EuGaSi (P63/mmc) / PBEsol / magnetization M 2.3 μB per atom
Sr4CrFeO6 (C2/m) / LDA / magnetization M 0.0 μB per atom
V4CdO10 (Amm2), +1.5% uniaxial strain along [001] / HSE06 / magnetization M 0.1 μB per atom
tetragonal GePt2V (I4/mmm), with the lattice vectors of VNi2Ge / r²SCAN / magnetization M 0.3 μB per atom
NdIrSb (I41md) / HSE06 / magnetization M 1.1 μB per atom
trigonal O6RuTi2 (P312), under biaxial strain of +1.5% in the (0001) plane / HSE06 / magnetization M 0.2 μB per atom
trigonal Cl6CuMnRb2 (P-3m1) / TM / magnetization M 0.5 μB per atom
orthorhombic Li3NpSe4 (Fmmm) / r²SCAN / magnetization M 0.2 μB per atom
L12 Fe3Ge, uud spin arrangement / optB86b-vdW+SOC / magnetization M 0.4 μB per atom [expt.: Fe3Ge (cubic L1_2 (ε1), Pm-3m): saturation moment per atom 1.65 μB (0 K)]
gamma′-trinickel aluminide (Pm-3m), under biaxial strain of +2% in the (001) plane / r²SCAN / magnetization M 0.2 μB per atom [expt.: unstrained Ni3Al (L12, Pm-3m): saturation moment per atom 0.0575 μB]
CrAu3 (P63/mmc), spins parallel / PBEsol / magnetization M 1.1 μB per atom
orthorhombic FeNi2Pd6 (Fmmm), +2.4% biaxial (001) strain at constant perpendicular cell length / PBEsol / magnetization M 0.7 μB per atom
orthorhombic Mn3NP (Cmcm), antiferromagnetic order between adjacent (100) planes / r2SCAN+rVV10 / magnetization M 0.0 μB per atom
orthorhombic FePbSn (Ima2), antiferromagnetic order between adjacent (100) planes / PBEsol / magnetization M 0.0 μB per atom
cubic Ga4Mn (Im-3m), under +4.5% shear between [110] and [001] / r2SCAN+rVV10 (remark: not the ground state) / magnetization M 0.2 μB per atom
orthorhombic Co2GaSc (Cmcm) / PBEsol / magnetization M 0.2 μB per atom [expt.: Co2GaSc (Fm-3m): saturation moment per atom 0.125 μB (at 4.2 or 5 K)]